First-principles data

formula  case  method  remark  result
bare Cu(111) substrate  ordered monolayer of the thiol C4H10S (R-SH → RS* + ½ H2, R = butyl), grafting density 4.55 molecules/nm², 1 per simulation cell  r2SCAN+rVV10 on rev-vdW-DF2 geometries  this kind of calculation missed its lab check; without the metal adatoms that real thiolates bind; such changes were mostly too negative  change in work function on coating -1.22 eV
bare Au(111) substrate  ordered monolayer of the thiol C18H38S (R-SH → RS* + ½ H2, R = octadecyl), grafting density 4.58 molecules/nm², 1 per simulation cell  optB88-vdW on rev-vdW-DF2 geometries  this kind of calculation missed its lab check; without the metal adatoms that real thiolates bind; such changes were mostly too negative; noisy by about 0.05 eV; without the herringbone reconstruction  change in work function on coating -1.45 eV
Al<sub>2</sub>O<sub>3</sub>(0001) (α phase, clean surface)  ordered monolayer of the carboxylic acid C13H23F3O2 (R-COOH → RCOO* + H*, R = 12,12,12-trifluorododecyl, H* on a surface anion), grafting density 2.56 molecules/nm², 1 per simulation cell  rev-vdW-DF2  this kind of calculation missed its lab check; such changes were mostly too negative  change in work function on coating (the step in the vacuum level, with no band bending) -1.01 eV
bare Ta(110) substrate  ordered monolayer of the thiol C4H10S (R-SH → RS* + ½ H2, R = butyl), grafting density 3.72 molecules/nm², 2 per simulation cell  BEEF-vdW on rev-vdW-DF2 geometries  this kind of calculation missed its lab check; such changes were mostly too negative  change in work function on coating -2.08 eV
bare anatase TiO2(101)  ordered monolayer of the phosphonic acid C2H7O3P (R-PO(OH)2 → RPO3H* + H*, R = ethyl, H* on a surface anion), 3.45 molecules per nm², 2 per cell  optB88-vdW on rev-vdW-DF2 geometries  this kind of calculation missed its lab check; such changes were mostly too negative  change in work function on coating (the step in the vacuum level, with no band bending) -1.52 eV
clean (001) surface of monoclinic WO<sub>3</sub>  ordered monolayer of the thiol C12H10S (R-SH → RS* + H*, R = biphenyl-4-yl, H* on a surface anion), grafting density 3.69 molecules/nm², 2 per simulation cell  r2SCAN+rVV10 on rev-vdW-DF2 geometries  this kind of calculation missed its lab check; such changes were mostly too negative; protons moved, so the layer isn't quite the equation's product  change in work function on coating (the step in the vacuum level, with no band bending) -2.02 eV
bare W(110)  ordered monolayer of the sulfonic acid C6H6O3S (R-SO3H → RSO3* + ½ H2, R = phenyl), 3.54 molecules per nm², 1 per cell  BEEF-vdW on rev-vdW-DF2 geometries  this kind of calculation missed its lab check; such changes were mostly too negative  change in work function on coating -2.98 eV
clean (100) facet of TiN  ordered monolayer of the phosphonic acid C12H11O3P (R-PO(OH)2 → RPO3H* + ½ H2, R = biphenyl-4-yl), grafting density 3.74 molecules/nm², 1 per simulation cell  r2SCAN+rVV10 on rev-vdW-DF2 geometries  this kind of calculation missed its lab check; such changes were mostly too negative  change in work function on coating 0.29 eV
bare Ag(111) substrate  ordered monolayer of the carboxylic acid C13H26O2 (R-COOH → RCOO* + ½ H2, R = dodecyl), grafting density 5.56 molecules/nm², 2 per simulation cell  BEEF-vdW on rev-vdW-DF2 geometries  this kind of calculation missed its lab check; such changes were mostly too negative  change in work function on coating -0.07 eV
α-cristobalite SiO<sub>2</sub>(101) (4.9 single silanols/nm²)  ordered monolayer of the aminosilane C10H16F9NSi (O-H* + R-SiMe2(NMe2) → O-SiMe2R* + HNMe2, R = 1H,1H,2H,2H-perfluorohexyl), grafting density 2.45 molecules/nm², 2 per simulation cell  BEEF-vdW on rev-vdW-DF2 geometries  this kind of calculation missed its lab check; such changes were mostly too negative  change in work function on coating (the step in the vacuum level, with no band bending) 0.18 eV
bare Ru(0001) substrate  ordered monolayer of the thiol C2H6S (R-SH → RS* + ½ H2, R = ethyl), grafting density 5.29 molecules/nm², 1 per simulation cell  rev-vdW-DF2  this kind of calculation missed its lab check; such changes were mostly too negative  change in work function on coating -2.47 eV
bare Rh(111)  ordered monolayer of the thiol C18H38S (R-SH → RS* + ½ H2, R = octadecyl), 4.6 molecules per nm², 2 per cell  rev-vdW-DF2  this kind of calculation missed its lab check; such changes were mostly too negative  change in work function on coating -1.73 eV
clean (111) facet of Cu<sub>2</sub>O  ordered monolayer of the thiol C10H5F17S (R-SH → RS* + H*, R = 1H,1H,2H,2H-perfluorodecyl, H* on a surface anion), grafting density 1.61 molecules/nm², 1 per simulation cell  rev-vdW-DF2  this kind of calculation missed its lab check; such changes were mostly too negative; a non-stoichiometric surface may be more stable; includes a rearrangement of the surface  change in work function on coating (the step in the vacuum level, with no band bending) -0.46 eV
clean (-111) surface of monoclinic ZrO<sub>2</sub>  ordered monolayer of the thiol C18H38S (R-SH → RS* + H*, R = octadecyl, H* on a surface anion), grafting density 2.25 molecules/nm², 1 per simulation cell  r2SCAN+rVV10 on rev-vdW-DF2 geometries  this kind of calculation missed its lab check; such changes were mostly too negative  change in work function on coating (the step in the vacuum level, with no band bending) -0.68 eV
OH/NH-terminated β-Si<sub>3</sub>N<sub>4</sub>(0001) (6.0 and 6.0 nm⁻², respectively)  ordered monolayer of the silanetriol C12H28O3Si (O-H* + R-Si(OH)3 → O-Si(OH)2R* + H2O, R = dodecyl), grafting density 2 molecules/nm², 1 per simulation cell  rev-vdW-DF2  this kind of calculation missed its lab check; such changes were mostly too negative; the silanes aren't cross-linked  change in work function on coating (the step in the vacuum level, with no band bending) -1.42 eV
bare monoclinic HfO2(001)  ordered monolayer of the phosphonic acid C2H7O3P (R-PO(OH)2 → RPO3H* + H*, R = ethyl, H* on a surface anion), 2.53 molecules per nm², 2 per cell  BEEF-vdW on rev-vdW-DF2 geometries  this kind of calculation missed its lab check; such changes were mostly too negative; protons moved, so the layer isn't quite the equation's product; includes a rearrangement of the surface  change in work function on coating (the step in the vacuum level, with no band bending) -2.11 eV
bare Mo(110) substrate  ordered monolayer of the phosphonic acid C12H24F3O3P (R-PO(OH)2 → RPO3H* + ½ H2, R = 12,12,12-trifluorododecyl), grafting density 4.77 molecules/nm², 1 per simulation cell  rev-vdW-DF2  this kind of calculation missed its lab check; such changes were mostly too negative  change in work function on coating -1.21 eV
bare wurtzite ZnO(10-10)  ordered monolayer of the thiol C12H26S (R-SH → RS* + H*, R = dodecyl, H* on a surface anion), grafting density 3.98 molecules/nm², 2 per simulation cell  BEEF-vdW on rev-vdW-DF2 geometries  this kind of calculation missed its lab check; such changes were mostly too negative  change in work function on coating (the step in the vacuum level, with no band bending) -0.61 eV
dimerized Si(100)-(2×1) with each dimer atom's dangling bond saturated by one H  ordered monolayer of the alkene C14H25F3 (Si-H* + R-CH=CH2 → Si-CH2CH2R*, R = 12,12,12-trifluorododecyl), grafting density 3.38 molecules/nm², 2 per simulation cell  r2SCAN+rVV10 on rev-vdW-DF2 geometries  this kind of calculation missed its lab check; such changes were mostly too negative  change in work function on coating (the step in the vacuum level, with no band bending) 0.52 eV
bare Pt(111) substrate  ordered monolayer of the thiol C18H38S (R-SH → RS* + ½ H2, R = octadecyl), grafting density 5 molecules/nm², 1 per simulation cell  BEEF-vdW on rev-vdW-DF2 geometries  this kind of calculation missed its lab check; such changes were mostly too negative  change in work function on coating -2.29 eV